Calculated properties

| compound | functional | ionization energy [eV] |
|---|---|---|
| calcite-type FeBO$_{3}$ (10-14) surface | r2SCAN+U | 7.3 |